Calculated properties

r²SCAN gives BeHgMg2S2Te4Zn2 in P1 a mean separation ⟨d⟩ between sulfur and its 4 closest neighbors of 2.432 angstrom.